Simulation summary

crystal, symmetry, case, method, remark, result
SrCa₂Zn₂, C2/m, "La incorporated on the Sr sublattice (La_Sr), substituted fraction x = 1/5", r2SCAN+SOC, -, density of states within about 0.4 eV of the Fermi energy 0.818 states/eV per atom
copper aluminate spinel, -, "Be incorporated on the Cu sublattice (Be_Cu), substituted fraction x = 1/4", GGA-PBEsol, -, lattice parameter a 7.992 angstrom; average of the 4 shortest interatomic distances from the doping site 1.762 angstrom; volume change per atom -3.188 %
ordered Ga₀.₇₅Al₀.₂₅As₀.₁₂₅Sb₀.₈₇₅, P3m1, "neutral Ga-on-Al antisite (Ga_Al) (site 1 of 2), 48-atom cell, μi = μi(pure element)", r2SCAN+D3(BJ), doubtful: it includes the strain energy of another functional's geometry, defect formation enthalpy ΔHf 0.05 eV
NaRa₂O₆At, Fm3̄m, "neutral interstitial Cu atom (Cuᵢ), 30-atom cell, μi = μi(pure element)", GAM, doubtful: it includes the strain energy of another functional's geometry, defect formation enthalpy ΔHf 3.61 eV
(110)-oriented Mg₂Sc₂Cu surface, I4/mmm, 6.9-Å-thick slab, GGA-PBEsol, -, theoretical energy band gap 0.00 eV
Sr3P2, P-3m1, "(10-10) surface, 13.2 Å film", GGA-PBEsol, -, average nearest-neighbor distance 2.977 angstrom; z_max − z_min of the slab's atomic positions 11.67 angstrom; smallest interatomic separation 2.929 angstrom
(010)-oriented KZrSe₂F surface, P2₁/m, 7.7-Å-thick slab, HLE16, -, E_vac − E_CBM 4.56 eV
Ca3Cu3Zn8, C2/m, -, GGA-PBEsol, -, density of states within about 0.4 eV of the Fermi energy 0.422 states/eV per atom
In5NAs3Sb, R3m, -, r2SCAN meta-GGA, -, theoretical energy band gap 0.00 eV
TaNiGa, I4mm, -, HSE06 hybrid DFT, -, theoretical energy band gap 0.00 eV
sodium copper trifluoride (NaCuF₃), Pnma, "(001)-oriented surface, 5.4-Å-thick slab", r2SCAN+D4, -, ionization energy 6.55 eV
(010)-oriented Ba₂BiNbO₆ surface, C2/m, 12.0-Å-thick slab, GGA-PBEsol, -, ionization energy 5.13 eV
Mg3Ag2Al7, R-3m, "Si substituting for Al (7-fold site), 1 in 28", r2SCAN+SOC, doubtful, density of states within about 0.4 eV of the Fermi energy 0.314 states/eV per atom
Co₇Ni₂, P3̄1m, -, PET-OMat-S (machine-learned potential), -, lowest zone-center optical phonon frequency (negative if imaginary) 124.4 cm-1
Ti₄Ru, R3̄m, -, GGA-PBEsol, -, density of states within about 0.2 eV of the Fermi energy 1.038 states/eV per atom
Cd₅Zn₂S₆Se, R3m, "neutral Se self-interstitial (Seᵢ), 42-atom cell, μi = μi(pure element)", DFT-LDA, doubtful: it includes the strain energy of another functional's geometry, defect formation enthalpy ΔHf 1.56 eV
Li₂SiS₃, Imm2, -, GGA-PBEsol, -, strong-absorption onset (α = 10 μm⁻¹) 4.136 eV; reflectance at 589 nm 16.88 %; real part of the complex refractive index at 589 nm 2.394; extinction coefficient at 589 nm 0.032; real part of the complex refractive index at 193 nm 2.528; extinction coefficient at 193 nm 1.414
MgSnGe2O6, C2/c, "(001) surface, 5.4 Å film", r2SCAN meta-GGA, -, ionization energy 6.43 eV
Sc₂BiS, R3̄m, -, rVV10, -, density of states within about 0.4 eV of the Fermi energy 0.549 states/eV per atom
(112̄0)-oriented MgTi₅ surface, P6̄m2, 5.8-Å-thick slab, GGA-PBEsol, -, theoretical energy band gap 0.00 eV
Sc₂TiN₃, I4/mmm, "B incorporated on the N sublattice (B_N) (next to 5 Sc and 1 Ti), substituted fraction x = 1/15", rev-vdW-DF2, doubtful: it includes the strain energy of another functional's geometry, energy of substitution 4.67 eV
CaLa₁₃Zr₂, Amm2, intermediate pair configuration, HSEsol, -, density of states within about 0.4 eV of the Fermi energy 1.226 states/eV per atom
SnSi₃CGe₃, R3m, -, r2SCAN meta-GGA, -, volume 19.9 Å³/atom
Cd3ZnSSe3, P3m1, "Bi substituting for Se (site 2 of 3), 1 in 12", r2SCAN meta-GGA, "doubtful: the moment doesn't fit the electron count, so bands are partly filled on this k-mesh", total magnetic moment per cell 0.778 Bohr magnetons; maximum local spin moment 0.248 Bohr magnetons
Ru2BiO6, P-31m, "(11-20) surface, 5.2 Å film", GGA-PBEsol, -, work function 5.37 eV
ordered Ba₀.₅Sr₀.₅Al₂O₄, Imm2, -, HSE06 hybrid DFT, -, theoretical largest eigenvalue gap in the neighborhood of the Fermi level 6.143 eV; theoretical energy gap between occupied and unoccupied states 6.143 eV
NbWCo4, P-3m1, "neutral H interstitial, 36-atom cell, from the pure elements", r2SCAN+rVV10, doubtful: it includes the strain energy of another functional's geometry, defect formation enthalpy ΔHf 0.16 eV
HfTi₂SiO₈, P2, "neutral Ti-site vacancy (V_Ti) (site 2 of 2), periodic cell with 24 atoms", TASK, -, total magnetic moment per cell 4 Bohr magnetons; maximum local spin moment 0.749 Bohr magnetons
(112̄0)-oriented HfTaCN surface, R3̄m, 6.3-Å-thick slab, HSE06 hybrid DFT, -, work function 3.50 eV
(112̄0)-oriented ZnInAsTe surface, R3m, 4.3-Å-thick slab, GGA-PBEsol, -, ionization energy 5.20 eV
(001)-oriented Pb₂PdCl₆ surface, P2₁/c, 4.0-Å-thick slab, HISS+SOC, -, theoretical lowest direct band-gap energy E_dir 3.806 eV
In3AlP3As, Cm, "neutral As vacancy (site 2 of 2), 32-atom cell", r2SCAN+rVV10, "doubtful: the moment doesn't fit the electron count, so bands are partly filled on this k-mesh", total magnetic moment per cell 0.889 Bohr magnetons; maximum local spin moment 0.105 Bohr magnetons